{"compound": "low-density amorphous structure of InGaZnO₄ at 5.53 grams per cubic centimetre", "system": "O atom (bonded to 3 Ga; 3.94 Å from the defect) at interstitial H (charge -1; as H on metal; nearest metals Zn at 1.8 Å, In at 1.9 Å, Ga at 2.6 Å, Zn at 2.7 Å and Ga at 3.4 Å)", "method": "DFT-r2SCAN", "remark": "such values missed their lab check; a learned potential made the glass; usually not the lowest form at this charge", "¹⁷O quadrupole coupling constant (C_Q) [MHz]": 4.90, "electric-field-gradient (EFG) asymmetry η": 0.23}
{"compound": "Ca2MgPd2", "space_group": "Immm", "system": "(011) top surface, current in that plane and perpendicular to [100], single crystal with fully diffuse surfaces", "method": "r2SCAN + a Boltzmann size-effect model", "remark": "not checked against measurements; its bulk resistivity comes from a calculation that missed its lab check", "thin-film resistivity at 295 K and 5 nm thickness [micro-ohm cm]": 25.9, "thin-film resistivity at 295 K and 10 nm thickness [micro-ohm cm]": 17.6, "thin-film resistivity at 295 K and 20 nm thickness [micro-ohm cm]": 13.0}
{"compound": "α-cristobalite SiO₂(101) surface with a single-silanol density of 4.9 nm⁻²", "system": "reaction O-H* + O-AlCl2* → (O)2AlCl* + HCl (later ligand exchange; following O-H* + AlCl3 → O-AlCl2* + HCl; the grafted Al is bonded to one O and one OH of the surface), surface supercell of 1.63 nm²", "method": "transition-state theory on RPBE//r2SCAN+rVV10", "remark": "r2SCAN+rVV10 missed its lab check on barriers; a lower path may exist; the products lie above the transition state", "decadic logarithm of the kinetic constant for passing over the barrier, k in s⁻¹, at 100 °C": 0.1, "decadic logarithm of the kinetic constant for passing over the barrier, k in s⁻¹, at 200 °C": 2.9, "decadic logarithm of the kinetic constant for passing over the barrier, k in s⁻¹, at 300 °C": 4.7, "decadic logarithm of the kinetic constant for passing over the barrier, k in s⁻¹, at 400 °C": 6.0}
{"compound": "amorphous Si3N4 with 4.3 NH2 and 4.3 NH per nm²", "system": "Si2Cl6 adsorbed, 1.16 nm² cell", "method": "optB88-vdW//r2SCAN+rVV10", "remark": "not checked against measurements; includes a surface proton's move; one patch of a glass that a learned potential made; the slab has a lower form", "E_ads of the molecule (negative = bound) [eV]": -1.36}
{"compound": "isolated C⁰–Sc⁰ atom pair", "system": "for the lowest state found, signed by the polarity of the scandium end", "method": "scalar-relativistic r2SCAN", "dipole moment with the atoms 0.1 Å apart [D]": 2.15, "dipole moment with the atoms 0.125 Å apart [D]": 1.85, "dipole moment with the atoms 0.15 Å apart [D]": 2.59, "dipole moment with the atoms 0.2 Å apart [D]": 1.20, "dipole moment with the atoms 0.25 Å apart [D]": 3.19, "dipole moment with the atoms 0.3 Å apart [D]": 2.66}
{"compound": "180° domain wall on (010) in ferroelectric orthorhombic Pca2_1 HfO₂ with La substituted for Hf at the wall", "system": "defect of charge -1 at (0, 0, 0) in paraelectric parent coordinates, one per 106 Å² of Pbca-like wall, tetragonal pattern inverted, polar layers unshifted", "method": "r2SCAN+rVV10", "remark": "not checked against measurements; uncorrected for its images' field, which can attract the wall", "Eb to the domain wall (positive if attractive) [eV]": 0.088, "abs(ΔE) between the two domains [eV]": 0.000}
{"compound": "the reaction Ir(C2H4)2Cp(g) + 18 H2O(g) → Ir(s) + 9 CO2(g) + 49/2 H2(g)", "method": "r2SCAN+rVV10//rev-vdW-DF2", "remark": "this method missed its lab check, putting depositions too far uphill", "reaction energy without zero-point or thermal corrections [eV]": 8.98, "ΔG at 200 °C with each gas at 1 bar [eV]": -2.57, "ΔG at 300 °C with each gas at 1 bar [eV]": -4.08, "ΔG at 400 °C with each gas at 1 bar [eV]": -5.67}
{"compound": "polar orthorhombic (Pca2_1) Hf₀.₅Zr₀.₅O₂, La on 6.25% of cation sites, Sc on 6.25% of cation sites, compensating O vacancies on 3.12% of O sites", "system": "unstressed, one Hf₁₄Zr₁₄La₂Sc₂O₆₂ special quasi-random structure, single-domain, long axis labelled 1, positive 3 along the polarization relative to the fluorite parent phase", "method": "DFT (LDA)", "remark": "not checked against measurements; the polar phase is strongly distorted", "elastic stiffness constant C11 [GPa]": 333, "elastic stiffness constant C22 [GPa]": 406, "elastic stiffness constant C33 [GPa]": 402, "elastic stiffness constant C23 [GPa]": 144, "elastic stiffness constant C13 [GPa]": 122, "elastic stiffness constant C12 [GPa]": 141}
{"compound": "reaction H₂O₂ + SiH(SiH₃)₂(OSiH₃) → H₂O + Si(OH)(SiH₃)₂(OSiH₃) in aqueous solution", "system": "non-ionized species at 1 mol·L⁻¹ in pure water, solvent not modeled explicitly", "method": "ωB97M-V/C-PCM//B3LYP-D4", "remark": "checked against only a few measurements", "ΔG_rxn at 25 °C [kJ/mol]": -428.7}
{"compound": "hydroxylated m-HfO₂(1̄11) surface (OH coverage: 2.3 nm⁻² terminal, 2.3 nm⁻² bridging)", "system": "gain peak (mostly the symmetric C-H stretch of CH2 bonded to C and Zn) in the infrared difference spectrum (after less before, reacting groups only, field normal to the surface, 20 cm-1 line width) of the step O-H* + ZnEt2 → O-ZnEt* + C2H6, simulation cell of 1.3 nm²", "method": "r2SCAN+rVV10", "remark": "such values missed their lab check in r2SCAN+rVV10; the product may have lower forms", "ν̃_harm [cm⁻¹]": 3011}
{"compound": "a-Al₂O₃ with an OH site density of 7.2 sites/nm²", "system": "reaction SiMe(NMe2)3 → SiMe(NMe2)2* + NMe2* (SiMe(NMe2)3 = tris(dimethylamino)(methyl)silane), supercell area 1.11 nm², p_gas = 10 Pa", "method": "transition-state theory on ωB97M-V//r2SCAN+rVV10", "remark": "r2SCAN+rVV10 missed its lab check on sticking probabilities; a lower path may exist; one patch of a glass that a learned potential made; the slab has a lower form; with estimated vibrations", "base-10 logarithm of the unimolecular rate constant from the adsorbed state in s⁻¹ at 250 °C": -5.6}
{"compound": "gaseous NiCl(OMe2)", "system": "name: chloro(dimethyl ether)nickel", "method": "ωB97M-V//ωB97X-D3(BJ)", "remark": "not checked against measurements", "adiabatic ionization potential [eV]": 7.64}